- slab model of the monoclinic HfO2 (111) surface (P21/c, free-standing, 5 cation layers), added O coverage of 1 per 49 Å² on each face, bound as peroxide: r2SCAN+rVV10 (remark: not checked against measurements) cation layer 1 effective coordination number (layers numbered from the surface, mean of top and bottom) 6.0, cation layer 2 effective coordination number (layers numbered from the surface, mean of top and bottom) 6.7, cation layer 3 effective coordination number (layers numbered from the surface, mean of top and bottom) 6.7